Formula  Space group  Case  Functional  Remark  Ionization energy [eV]
(010)-oriented Sr5N2S2 surface  C2/m  7.3 Å slab  r2SCAN  -  2.98
platinum ditelluride  P6_3mc  freestanding sheet, 1 monolayer  HSE06+D3(BJ)  -  5.00
(010)-oriented Cu2CdGeS3Se surface  Cm  11.7 Å slab  mBEEF  -  5.79
(110)-oriented NiTeO4 surface  Imma  8.5 Å slab  r2SCAN  not the ground state  6.21
(010)-oriented Cu2TeSe3 surface  Cc  17.1 Å slab  TM  -  4.74
VAlO3  P21/m  (010) surface, 12.2 Å film  r2SCAN+D3(BJ)-ATM  not the ground state  4.18
DyAgTe2  P-421m  (001) surface, 4.7 Å film  r2SCAN  doubtful: the cell isn't fully relaxed  5.81
InSiTe3  P-31m  freestanding sheet, 1 monolayer  vdW-DF2  -  5.65
(100)-oriented FrGaSSe surface  P-1  11.1 Å slab  HLE16  -  6.17
cesium sodium tantalum sulfide (CsNa2TaS4)  I-42m  (100) slab, 14.4 Å slab  HSE06  -  6.53
Yb2Si2O7  -  (110) film, about 11 Å thick  PBEsol  4f levels left out  6.53
Sb2S2Te  R3m  freestanding sheet, 1 monolayer  PBEsol+D3(BJ)-ATM  doubtful  4.90
BaPdO3  C2/m  (100) surface, 9.7 Å film  HSE06  -  4.89
potassium sodium cadmium antimonide (KNaCd2Sb2)  P-3m1  (11-20) slab, 9.6 Å slab  r2SCAN  -  3.90
LaAuAsH  P3m1  (11-20) surface, 13.0 Å film  sX-LDA  -  4.43
lithium gold hydride (LiAuH2)  R-3m  (11-20) slab, 7.8 Å slab  HSE06  -  5.23
(11-20)-oriented La2AsSb surface  P6_3/mmc  6.6 Å slab  PBEsol  -  3.45
Bi2Se2Te  R3m  freestanding sheet, 3L  PBEsol+D3  doubtful  4.70
SrAu2SnS4  I222  (100) surface, 12.9 Å film  vdW-DF2  -  5.98
(100)-oriented Cd3Zn2SeTe4 surface  Imm2  8.8 Å slab  MS0  -  5.37
TaGaOCl4  -  freestanding sheet  HISS  -  8.08
(100)-oriented Li2AgAsS4 surface  I-42m  11.1 Å slab  r2SCAN+rVV10  -  6.11
CaZnPH  P63mc  (11-20) surface, 6.0 Å film  BLYP  -  3.90
Cs2Ga2As2O  -  thin film exposing the (110) face, thickness: approx. 8 Å, indexing: ordered cell  PBEsol  -  3.11